Simulation summary

Within r2SCAN (VASP), O-covered Ir(111) under a strain of +2% is found to have an adsorption energy of atomic oxygen at 1/4 monolayer coverage of -1.66 eV, a differential O adsorption energy from 1/4 to 1/2 ML of -1.49 eV, an incremental adsorption energy of O from 1/2 to 1 ML coverage of -0.736 eV and a ΔWF at 1/4 ML coverage of 0.33 eV.